Computed values

amorphous In-Ga oxide (In:Ga = 1:1), O atom (bonded to 2 In and 1 Ga; 2.87 Å from the defect) at an O vacancy (charge +2; the missing O was bonded to 2 In and 1 Ga; nearest metals In at 2.3 Å, In at 2.4 Å, Ga at 3.3 Å, In at 3.4 Å and In at 3.6 Å) by r²SCAN (remark: not checked against measurements; a learned potential made the glass; without the cell's charged background, about 0.2 eV higher per unit of positive charge; with the core hole its sign may differ) -> initial-state ΔBE(O 1s) vs. the O mean in the defect-free film 0.12 eV, initial-state O 1s core-level binding energy shift relative to the same atom in the defect-free structure 0.30 eV
sapphire (Al₂O₃), point defect Au_Al, charge 0, spin 1, about C3 symmetry, nucleus: Al with 6 O at 1.86 to 2.00 Å, 2.74 Å from the atom with the most spin by PBEsol on HSE06 geometries (remark: the isotropic part lacks core polarization) -> ²⁷Al Fermi contact coupling A_iso -4.50 MHz, ²⁷Al dipolar hyperfine coupling b (A∥ = a_iso + 2b) 0.47 MHz